First-principles data

When NbPt12Sn3 (P4/mmm) is calculated with r2SCAN meta-GGA, the density of states at the Fermi level is 0.29 per eV per atom.
We ran r2SCAN meta-GGA on Ta2NbPt8 (C2/m) and found that its density of states at the Fermi level is 0.41 per eV per atom.
We ran r2SCAN meta-GGA on YIn4 intermetallic (Imma, No. 74) and found that its density of states at the Fermi level is 0.34 per eV per atom.
When Ti2TaZn3 intermetallic (P4/mmm, No. 123) is calculated with r2SCAN meta-GGA, the density of states at the Fermi level is 0.46 per eV per atom.